Calculated properties

Within r2SCAN+D3(BJ), orthorhombic CaSn2S5 (space group Pmmn, orthorhombic) is found to have an effective mass of electrons of 0.33 m0.

Be replacing Zn in monoclinic Ag2ZnSiO4 (space group Pc, monoclinic) (substituted fraction x = 1/4) was studied in hybrid DFT (HSE06), where its ΔE_sub equals -2.21 eV.

Hf2Si2TeS (space group P4mm) was studied in DFT-PBEsol, where its mixing enthalpy with respect to P4/nmm HfSiS and P4/nmm HfSiTe equals 35.02 meV atom⁻¹.

A (010)-oriented film of Sc3Ta2NbC6 (~14 Å thick ({11-20} of the parent hexagonal lattice), outermost Sc replaced by Zr) was studied in DFT-PBEsol, where its electronic DOS in a window of about ±0.2 eV centered on the Fermi energy equals 0.295 states/eV per atom.

a tetragonal ordered Cd0.2Zn0.8O(100) slab (space group I-4, tetragonal) (7.3 Å slab) was studied in DFT-PBEsol, where its ionisation energy equals 6.00 eV.

Within DFT (r2SCAN), Cd replacing Au (next to 2 In, 2 Sb and 2 Sn) in tetragonal Au4InSnSb2 (space group I4/mmm, tetragonal) (substituted fraction x = 1/16) is found to have an electronic DOS in a window of about ±0.4 eV centered on the Fermi energy of 0.444 states/eV per atom.

Within rVV10, Fe substituting for Sb in tetradymite-type Sb2SeTe2 (space group R-3m) (1 in 14) is found to have a ΔE_sub of 1.14 eV.

Experiment gives undoped MgSiO3 (enstatite, Pbca) a band gap of 8.8 eV (300 K, normal-incidence specular reflectance). Re replacing Mg in MgSiO3 post-perovskite (space group Cmcm, orthorhombic) (25% Re-doped) was studied in hybrid DFT (HSE06), where its calculated width of the largest electronic gap close to EF equals 2.467 eV, its calculated electronic gap between occupied and empty levels equals 2.467 eV and its total magnetic moment per cell equals 1 Bohr magnetons.

Within hybrid DFT (HSE06), a neutral Si vacancy in tetragonal Au6Si (space group P4/mmm, tetragonal) (supercell of 28 atoms) is found to have an electronic DOS in a window of about ±0.4 eV centered on the Fermi energy of 0.244 states/eV per atom.

Within hybrid DFT (HSE06), a hexagonal Mg3La3AuIn2(10-10) slab (space group P-62m, hexagonal) (6.6 Å slab) (remark: doubtful: it includes the strain energy of another functional's geometry) is found to have a surface energy γ of 1.06 J m⁻².

Within SevenNet-0 (machine-learned potential), orthorhombic ordered Mg0.25Zn0.25Cd0.5O (space group Pmmm, orthorhombic) (remark: doubtful: the cell and its end members may not have kept one structure) is found to have a mixing enthalpy with respect to Pmmm MgCd3O4 and Pmmm MgZn3O4 of 74.92 meV atom⁻¹.

a monoclinic ordered GeS0.5Te0.5(100) slab (space group P21/m, monoclinic) (17.3 Å slab) was studied in DFT (r2SCAN) (remark: doubtful: the cells may differ in a second way, such as a distortion that only some of them made, so their differences needn't come from the stated change), where its calculated minimum direct band gap equals 1.082 eV.

A 2D sheet of triclinic NbReS4 (space group P-1, triclinic) (1L) was studied in DFT (r2SCAN), where its CBM depth below vacuum equals 5.87 eV.

rhombohedral GdNiO3 (space group R-3c, rhombohedral) was studied in DFT-PBEsol, where its cell parameter a equals 5.380 Å and its c-axis length equals 12.41 Å.

rhombohedral BaPd2Ge (space group R-3m, rhombohedral) was studied in DFT-PBEsol, where its Debye temperature derived from elastic moduli equals 202.2 K.

Within r2SCAN+D3(BJ), InAlGa2P3Sb (space group Pm) is found to have a calculated VBM–CBM gap of 0.63 eV.

Within r2SCAN+D3(BJ), an orthorhombic Ga5N2P3(100) slab (space group Imm2, orthorhombic) (7.1 Å slab) is found to have a surface energy γ of 0.97 J m⁻².

tetragonal Ti3Rh2Pd (space group P4/mmm, tetragonal) was studied in DFT-PBEsol, where its compression modulus equals 194 GPa.

In experiments on HfSe2 (P-3m1), the band gap is 1.13 eV (n-type). Within rev-vdW-DF2, 1T-HfSe2 is found to have a calculated VBM–CBM gap of 0.34 eV.

Within DFT (r2SCAN), a tetragonal ZrIr2In(100) slab (space group I4/mmm, tetragonal) (4.3 Å slab) (remark: doubtful) is found to have an electronic DOS in a window of about ±0.2 eV centered on the Fermi energy of 0.647 states/eV per atom.

A neutral In vacancy (9-fold site) in trigonal La3NiIn5 (space group P31m, trigonal) (supercell of 27 atoms) was studied in rVV10, where its electronic DOS in a window of about ±0.4 eV centered on the Fermi energy equals 0.644 states/eV per atom.

Within DFT (r2SCAN), a neutral Sc vacancy (10-fold site) in Sc3Si5 (space group P1) (32-atom cell, Si-rich) is found to have a formation energy E_f of 2.01 eV.

rhombohedral ZrNb3C3 (space group R3m, rhombohedral) was studied in r2SCAN+SOC, where its electronic DOS in a window of about ±0.4 eV centered on the Fermi energy equals 0.519 states/eV per atom.

Within DFT (LDA), a neutral F vacancy in SrZn2F6 (space group P-31m) (27-atom cell) (remark: doubtful: a missing or small moment may come from starting with too little spin, or none) is found to have a calculated width of the largest electronic gap close to EF of 3.402 eV and a calculated electronic gap between occupied and empty levels of 0.000 eV.

A neutral Nb-on-Cr antisite (site 2 of 2) in NbMoCr2N2 (space group P4mm) (24-atom cell) was studied in LAK, where its electronic DOS in a window of about ±0.4 eV centered on the Fermi energy equals 0.392 states/eV per atom.

A neutral Y vacancy in tetragonal YPd4P2 (space group P42/mnm, tetragonal) (supercell of 28 atoms) was studied in DFT (r2SCAN), where its electronic DOS in a window of about ±0.4 eV centered on the Fermi energy equals 0.547 states/eV per atom.

Within DFT-PBEsol, Mo substituting for Sc in ScZrN2 (space group P4/mmm) (1 in 8) is found to have a ΔE_sub of 3.48 eV.

A neutral Zr vacancy (site 1 of 2) in MgZr3Pd12 (space group P4/mmm) (32-atom cell, from the pure elements) was studied in r2SCAN-L (remark: doubtful: it includes the strain energy of another functional's geometry), where its formation energy E_f equals 4.19 eV.

Within HISS, O substituting for Cl (site 2 of 2) in Rb4AuICl2 (space group P2/m) (1 in 8) is found to have a calculated width of the largest electronic gap close to EF of 3.014 eV, a calculated electronic gap between occupied and empty levels of 3.014 eV, a total magnetic moment per cell of 1 Bohr magnetons and a largest local spin magnetic moment μ_spin of 0.979 Bohr magnetons.

Within MACE-MPA-0 (machine-learned potential), rhombohedral Sr3BiO6 (space group R-3, rhombohedral) is found to have a single-crystal elastic constant C44 of 30.09 GPa and a ν_VRH of 0.283.

Within MS-PBEl, a neutral Al antisite on the Cu site in rhombohedral Cu2Al5 (space group R-3m, rhombohedral) (Al-rich limit, 49-atom supercell) (remark: doubtful: it includes the strain energy of another functional's geometry) is found to have a formation energy E_f of 0.09 eV.

Within DFT (r2SCAN), a (100)-oriented film of AgCu4Al2 (roughly 8 angstroms thick, using the ordered phase's crystallographic axes, outermost silver atoms replaced by nickel) is found to have an electron work function of 4.24 eV.